Simulation summary

r2SCAN with HSE06 band edges gives substitutional tin on the bismuth site in α-dibismuth trimolybdenum dodecaoxide (site 4e at 0.09 0.13 0.42, in the growth that favours it most) a defect formation energy at mid-gap of 1.47 eV.
r2SCAN with HSE06 band edges predicts that an indium antisite on the gallium site in luzonite-type InGa3P4 (in the growth that favours it most) has a defect formation energy at mid-gap of 0.05 eV.